Cp adsorbed on Ir(111) was studied in rev-vdW-DF2, where its smallest bond length between C of the adsorbate and Ir of the surface equals 2.13 Å and its maximum C–C bond distance in the adsorbate equals 1.50 Å.